Pb₃SSeTe (space group P3m1), bismuth substitutional on selenium (site 2 of 2), 1 in every 6 substituted
functional: vdW-DF
remark: doubtful
net spin moment of the cell: 0.001 μB
largest spin moment on one atom: 0.000 μB

alpha-PbO2-type tin(IV) oxide (space group Pbcn), manganese substitutional on tin, with 12.5% manganese
functional: DFT-LDA
net spin moment of the cell: 3 μB
largest spin moment on one atom: 2.863 μB

nickel orthogermanate (space group Fd3̄m), hydrogen substitutional on oxygen, 1 in every 16 substituted
functional: WC
net spin moment of the cell: 15 μB
largest spin moment on one atom: 1.572 μB

Rb₂VMnF₆ (space group Fm3̄m), zirconium substitutional on vanadium, 1 in every 4 substituted
functional: N12
net spin moment of the cell: 9 μB
largest spin moment on one atom: 4.328 μB

MoPO₄ (space group Cmcm), vanadium substitutional on molybdenum, 1 in every 8 substituted
functional: GGA-PBEsol
remark: not the ground state
net spin moment of the cell: 22.97 μB
largest spin moment on one atom: 1.881 μB

H4CoO2Br2 (space group C2/m), neutral Kr interstitial, 27-atom cell
functional: GGA-PBEsol
net spin moment of the cell: 9 μB
largest spin moment on one atom: 2.433 μB

cristobalite-type germanium(IV) oxide (space group P4₁2₁2), cobalt substitutional on germanium, 1 in every 8 substituted
functional: SCAN+rVV10
net spin moment of the cell: 5 μB
largest spin moment on one atom: 3.208 μB

NbWMoCu (space group F4̄3m), iron substitutional on copper, 1 in every 8 substituted
functional: GGA-PBEsol
remark: doubtful: the moment doesn't fit the electron count, so bands are partly filled on this k-mesh
net spin moment of the cell: 2.096 μB
largest spin moment on one atom: 1.741 μB

orthorhombic lanthanum vanadium trioxide, phosphorus substitutional on oxygen (5-fold site), 1 in every 24 substituted
functional: r2SCAN meta-GGA
remark: not the ground state
net spin moment of the cell: 15 μB
largest spin moment on one atom: 1.566 μB

cubic aluminium antimonide, copper substitutional on aluminum, 1 in every 27 substituted
functional: GGA-PBEsol
remark: doubtful: the moment doesn't fit the electron count, so bands are partly filled on this k-mesh
net spin moment of the cell: 0.742 μB
largest spin moment on one atom: 0.089 μB

zincblende aluminum monophosphide, nickel substitutional on aluminum, 1 in every 27 substituted
functional: DFT-LDA
remark: doubtful: the moment doesn't fit the electron count, so bands are partly filled on this k-mesh
net spin moment of the cell: 1.25 μB
largest spin moment on one atom: 0.583 μB

Al2O3 (space group Pbcn), Mo substituting for Al, 6.25% Mo
functional: PBEsol+SOC
net spin moment of the cell: 2.995 μB
largest orbital moment on one atom, in size: 0.057 μB

Ca₂Ni₃ZnSi₄ (space group C222), iron substitutional on nickel (4-fold site), 1 in every 9 substituted
functional: GGA-PBEsol
remark: doubtful
net spin moment of the cell: 1.328 μB

Mg₂FeCo₃ (space group R3̄m), zinc substitutional on cobalt, 1 in every 12 substituted
functional: GGA-PBEsol
remark: doubtful
net spin moment of the cell: 21.59 μB

Ga₇AlSe₇S (space group P3m1), neutral antisite gallium on the selenium sublattice (site 6 of 7), 48 atoms/cell
functional: r2SCAN+D3(BJ)-ATM
remark: doubtful: the moment doesn't fit the electron count, so bands are partly filled on this k-mesh
net spin moment of the cell: 0.617 μB
largest spin moment on one atom: 0.095 μB

Cs4SSe (space group R-3m), I substituting for S, 1 in 4
functional: GGA-PBEsol
remark: doubtful: the moment doesn't fit the electron count, so bands are partly filled on this k-mesh
net spin moment of the cell: 0.750 μB
largest spin moment on one atom: 0.004 μB

disodium peroxide (space group Cmce), neutral sodium vacancy, 32 atoms/cell
functional: r2SCAN meta-GGA
net spin moment of the cell: 1 μB
largest spin moment on one atom: 0.140 μB

Sb₂Se₂Te (space group R3̄m), nickel substitutional on antimony, 1 in every 26 substituted
functional: BEEF-vdW
net spin moment of the cell: 1.002 μB
largest spin moment on one atom: 0.612 μB

FeZnO₃ (space group R3̄), mercury substitutional on zinc, 1 in every 8 substituted
functional: HSE06 hybrid DFT
remark: doubtful: the run may have ended in a false, metastable or unconverged electronic or spin state
net spin moment of the cell: 20 μB
largest spin moment on one atom: 4.204 μB

ordered Mg₀.₃₇₅Cd₀.₆₂₅Te (space group Pm), neutral magnesium vacancy (site 3 of 3), 32 atoms/cell
functional: DFT-LDA
remark: doubtful: the moment doesn't fit the electron count, so bands are partly filled on this k-mesh
net spin moment of the cell: 1.828 μB
largest spin moment on one atom: 0.488 μB

high-pressure clinoenstatite (magnesium metasilicate), indium substitutional on magnesium (site 1 of 2), 1 in every 12 substituted
functional: r2SCAN-L
net spin moment of the cell: 1 μB
largest spin moment on one atom: 0.470 μB

HgZn₃Se₂Te₂ (space group R3m), iron substitutional on zinc (site 2 of 3), 1 in every 12 substituted
functional: GGA-PBEsol
remark: doubtful: the moment doesn't fit the electron count, so bands are partly filled on this k-mesh
net spin moment of the cell: 3.654 μB
largest spin moment on one atom: 3.122 μB

Ag₆TaNbTe₈ (space group P4̄m2), lead substitutional on silver (site 1 of 3), 1 in every 12 substituted
functional: DFT-LDA
remark: doubtful
net spin moment of the cell: 0.315 μB
largest spin moment on one atom: 0.097 μB

MgNbOsGa (space group F-43m), Sc substituting for Mg, 1 in 8
functional: GGA-PBEsol
remark: doubtful
net spin moment of the cell: 0.483 μB
largest spin moment on one atom: 0.121 μB